FrRuCl6 in R-3, no. 148
functional: DFT (PBEsol)
remark: not the ground state
net magnetic moment: 0.38 μB/atom

Ir2RhCo2 in Cmcm, no. 63
functional: PBEsol+SOC
net magnetic moment: 0.42 μB/atom